Computed values

Formula  Case  Functional  Remark  Transition level above valence band of amorphous In2O3 (+5/+4) [eV]
O vacancy with added NH near the interface of amorphous HfO2 on amorphous In2O3  d_int = 2.0 Å (in a-HfO2, from interface #1)  r2SCAN  one site in one model; a metastable level in HSE06; the passivant doesn't stay bonded at the defect; a nearby site is lower; a lower state of another sort isn't counted; includes a wider rearrangement of the stack; the same calculation in HSE06 missed its lab check  0.08